According to r2SCAN meta-GGA, the recoil ejection of F from the surface of initially bare TiN(100), then modified (N replaced by 3 F: 1.4 per nm²) (PKA: outermost F with 1 F–Ti bond to the surface, direction: outward normal, cell: 0.71 nm², temperature: 0 K) (remark: not checked against measurements) has an energy required to fully detach neutral F without re-optimisation of any atomic positions of 6.11 eV. According to r2SCAN+rVV10 on r2SCAN geometries, the recoil ejection of SiF from the surface of (2×1)-reconstructed Si(100) surface with one H per dimer atom, of which 6.8 per nm² are then replaced with F (center-of-mass impulse on SiF along the outward normal, with its Si atom 1.51 Å below the highest atom and 3 Si-Si bonds to the substrate, cell area 1.18 nm², T = 0 K) (remark: the same calculation in r2SCAN missed its lab check on differences between elements' cohesive energies) has an E_removal (neutral SiF to infinite separation, unrelaxed) of 6.45 eV. According to HSE06 on r2SCAN geometries, the recoil ejection of Cl from the surface of (2×1)-reconstructed Si0.5Ge0.5(100) surface with every dimer atom capped by a single Cl (kick 25° from the outward normal at a random open azimuth to the Cl atom, which has 1 Cl-Ge bond to the surface and is outermost, 1.22 nm² cell at 0 K) (remark: not checked against measurements) has an energy required to fully detach neutral Cl without re-optimisation of any atomic positions of 3.54 eV. At the r2SCAN meta-GGA level, the recoil ejection of O from the surface of α-cristobalite SiO2(101) with 4.9 single silanols per nm² (O recoil perpendicular to and away from the surface, site 1.50 Å below the outermost atom, 2 O–Si surface bonds, cell area 1.63 nm², 0 K) (remark: not checked against measurements) shows an energy required to fully detach neutral O without re-optimisation of any atomic positions of 9.55 eV. According to r2SCAN+rVV10 on r2SCAN geometries, the recoil ejection of O from the surface of bare monoclinic HfO2(-111) (kick along the outward normal to the O atom, which has 2 O-Hf bonds to the surface and is outermost, 1.31 nm² cell at 0 K) (remark: not checked against measurements) has an energy required to fully detach neutral O without re-optimisation of any atomic positions of 9.91 eV. According to r2SCAN+rVV10 on r2SCAN geometries, the recoil ejection of Cl from the surface of initially clean Mo(110) surface with Cl at a coverage of 3.6 × 10¹⁴ cm⁻² (momentum imparted along the outward normal to the topmost atom, Cl, held to the surface by 3 Cl-Mo bonds, 0.84 nm² surface cell at 0 K) (remark: the same calculation in r2SCAN missed its lab check on differences between elements' cohesive energies) has an energy required to fully detach neutral Cl without re-optimisation of any atomic positions of 4.66 eV. At the r2SCAN meta-GGA level, the recoil ejection of W from the surface of bare W(100) (kick along the outward normal to the W atom, which has 9 W-W bonds to the surface and is outermost, 0.80 nm² cell at 0 K) (remark: this method missed its lab check on differences between elements' cohesive energies; r2SCAN probably overstates the slab's magnetism; the free atom's calculated spin isn't the real one's) shows an energy required to fully detach neutral W without re-optimisation of any atomic positions of 7.83 eV. According to r2SCAN meta-GGA, the recoil ejection of GeCl from the surface of chlorine-terminated germanium (100) in the 2×1 reconstruction (one Cl at each end of every dimer) (center-of-mass impulse on GeCl along the outward normal, with its Ge atom 2.03 Å below the highest atom and 3 Ge-Ge bonds to the substrate, cell area 1.28 nm², T = 0 K) (remark: this method missed its lab check on differences between elements' cohesive energies) has an E_removal (neutral GeCl to infinite separation, unrelaxed) of 4.82 eV.